{"compound": "coherent epitaxial Pd film on Au(111)", "system": "2 monolayers", "method": "r2SCAN+rVV10", "E_vac − EF [eV]": 5.19, "nearest-neighbour distance between first-layer atoms and substrate Au atoms [Å]": 2.79, "Bader charge per atom in the first layer [e]": 0.06, "magnitude of the topmost atomic layer's Hirshfeld magnetic moment per atom (spin only) [Bohr magnetons]": 0.38, "d-band center of the top layer relative to the Fermi level [eV]": -1.61}
{"compound": "single Ti atom on free-standing graphene with an N-doped divacancy (4 rim C atoms replaced by N)", "system": "where it lands, in a periodic sheet of 70 atoms", "method": "r2SCAN+rVV10", "WF, atom side [eV]": 3.72}
{"compound": "NH adsorbed on W(110)", "system": "1.14 nm² cell", "method": "rev-vdW-DF2", "work function at a coverage of 12.3 per nm² [eV]": 2.55, "q_Bader per adsorbate (average, 12.3 nm⁻²) [e]": -0.94, "work function at a coverage of 14.1 per nm² [eV]": 2.33, "q_Bader per adsorbate (average, 14.1 nm⁻²) [e]": -0.93}
{"compound": "initially clean cubic TaN(100) after adsorption of 1.3 F atoms per nm²", "system": "0.77 nm² cell", "method": "RPBE//r2SCAN+rVV10", "remark": "the starting surface has a lower form", "φ [eV]": 3.56, "work function change upon surface modification [eV]": 0.62}
{"compound": "layer of adsorbed NH3 on silicon-terminated TaSi2 (10-12)", "system": "1.53 nm² cell", "method": "rev-vdW-DF2", "work function at a coverage of 0.7 per nm² [eV]": 4.34, "q_Bader per adsorbate (average, 0.7 nm⁻²) [e]": 0.05, "work function at a coverage of 2.6 per nm² [eV]": 3.11, "q_Bader per adsorbate (average, 2.6 nm⁻²) [e]": 0.00, "work function at a coverage of 3.9 per nm² [eV]": 2.90, "q_Bader per adsorbate (average, 3.9 nm⁻²) [e]": -0.03}
{"compound": "NH adsorbed on Co/Si-terminated CoSi2(110)", "system": "1.21 nm² cell", "method": "rev-vdW-DF2", "remark": "the surface itself rearranges", "work function at a coverage of 8.2 per nm² [eV]": 3.25, "q_Bader per adsorbate (average, 8.2 nm⁻²) [e]": -1.48, "work function at a coverage of 9.1 per nm² [eV]": 3.36, "q_Bader per adsorbate (average, 9.1 nm⁻²) [e]": -1.46, "work function at a coverage of 9.9 per nm² [eV]": 3.21, "q_Bader per adsorbate (average, 9.9 nm⁻²) [e]": -1.46}
{"compound": "adlayer of atomic N on Mo/N-terminated β-Mo2N(001)", "system": "1.08 nm² cell", "method": "rev-vdW-DF2", "work function at a coverage of 0.9 per nm² [eV]": 4.22, "q_Bader per adsorbate (average, 0.9 nm⁻²) [e]": -1.25, "work function at a coverage of 5.6 per nm² [eV]": 4.07, "q_Bader per adsorbate (average, 5.6 nm⁻²) [e]": -1.42, "work function at a coverage of 11.1 per nm² [eV]": 6.86, "q_Bader per adsorbate (average, 11.1 nm⁻²) [e]": -1.06}
{"compound": "PtSi", "space_group": "No. 62", "system": "suspended (001)-oriented film, 1.19 nm in thickness,, 16 atomic layers, both faces Si-terminated and cut 0.66 Å above the next Pt layer", "method": "PBEsol on rescaled r2SCAN geometries", "remark": "this method missed its lab check on elements' work functions", "electron work function [eV]": 4.77}